First-principles data

formula & space group & system & functional & result \\
\hline
Mg4IrCuGe2 & P-6m2 & - & DFT (PBEsol) & electronic DOS in a window of about ±0.2 eV centered on the Fermi energy 0.271 states/eV per atom; modulus of rigidity (Hill average) 49.47 GPa; Young's modulus E in the Hill approximation 124.7 GPa; C11 183.7 GPa; C12 96.61 GPa; C13 28.82 GPa \\
Sc2SbBi & P63/mmc & at 1 GPa & vdW-DF3-opt1 & electronic DOS in a window of about ±0.2 eV centered on the Fermi energy 0.231 states/eV per atom \\
monoclinic PtSnO4 & P2/m & - & r2SCAN-L & directionally averaged hole effective mass (harmonic mean) 1.938 mₑ \\
trigonal Zr4Ge2CN & P-3m1 & at the lattice parameters of Zr4Sn2CN & DFT (PBEsol) & electron-phonon resistivity at 300 K 46 μΩ·cm \\
orthorhombic CdCuCsS2 & Cmme & - & DFT-LDA & calculated VBM–CBM gap 1.9 eV \\
rhombohedral W3NiTiHf & R3m & - & DFT (PBEsol) & formation energy 0.0 eV atom⁻¹ \\
orthorhombic YLa3As4 & Cmmm & - & r2SCAN meta-GGA & volume 29 Å^3/atom \\
orthorhombic W3Ta & Immm & - & r2SCAN meta-GGA & d_max from Ta to its first coordination shell 2.795 Å \\